r2SCAN+rVV10 run on CF₂ on clean TaC(100), non-dissociative adsorption, θ = 0.78 nm⁻² (remark: at best metastable, as a reacted form is lower in r2SCAN+rVV10) finished: shortest C-Ta bond length between adsorbate and surface = 2.14 Å, largest change in C-F bond length on adsorption = 0.021 Å